PBEsol on r2SCAN+rVV10 geometries gives a slab model of the orthorhombic Pbcn HfO2 (111) surface (free-standing, 5 cation layers) (indexed with a = 4.9 Å, b = 5.7 Å, c = 5.2 Å, coverage of 2 H2O per 48 Å² on each surface) (remark: the same calculation in r2SCAN+rVV10 missed its lab check) a surface energy γ (mean of both faces, relative to the crystal and free H2O at 0 K) of 0.15 J/m^2 and a reaction energy per H2O taken up by the bare film (negative if exothermic) of -1.830 eV.
PBEsol on r2SCAN+rVV10 geometries predicts that a free-standing (100) slab of tetragonal (P42/nmc) ZrO2 with 10 cation layers (indexed with a = 3.6 Å, b = 3.6 Å, c = 5.2 Å, no adsorbates) (remark: not checked against measurements; it may have no barrier to the lower form; only metastable) has a surface energy γ (mean of both faces) of 1.52 J/m^2, a relative energy with the bulk monoclinic (P21/c) phase set to zero of 434.6 meV per cation and an absolute vacuum-level difference between the two surfaces of 0.00 eV.
optB88-vdW//rev-vdW-DF2 gives tetragonal Al3Ti(112) surface (I4/mmm) (axes: 3.8 × 3.8 × 8.6 Å) (remark: not checked against measurements) a surface energy γ of 1.56 J/m^2.
r2SCAN on r2SCAN+rVV10 geometries gives a free-standing (100) slab of polar orthorhombic (Pca21) Hf0.5Zr0.5O2 with 8 cation layers (polarization along the c axis, alternating Hf/Zr layers, coverage of 2 H2O per 26 Å² on each surface) (remark: the same calculation in r2SCAN+rVV10 missed its lab check) a surface energy γ (mean of both faces, relative to the crystal and free H2O at 0 K) of -0.12 J/m^2 and a reaction energy per H2O taken up by the bare film (negative if exothermic) of -1.373 eV.